We ran r2SCAN+rVV10 with HSE06 band edges on the point defect Cl(S) in 1T-hafnium disulfide (Δμi = 0 for all elements, relative to the elemental phases) (remark: not checked against measurements) and found that its formation energy with the Fermi level at midgap is -0.88 eV and its defect charge state q (EF at midgap) is 1 e.
When the (F(O)–B(Mg)) defect complex in MgO (magnesium oxide) (charge +1, Cs symmetry, local vibrational mode: the highest of 3, mainly a stretch of O-B) is calculated with RPBE at r2SCAN's lattice (remark: its lab check passed, but had no case like this), the vibrational frequency in the harmonic approximation is 797 cm⁻¹.